DFT results

Crystal; Space group; Method; Remark; Energy relative to the P-421m phase [meV/atom]
tungsten trioxide; #129; PBEsol; doubtful: it includes the strain energy of another functional's geometry; 5.72